Q: What does r²SCAN give for Zr₃Ir₃BeP₂ (P6̄2m)?
A: The calculated band gap is 0.0 eV.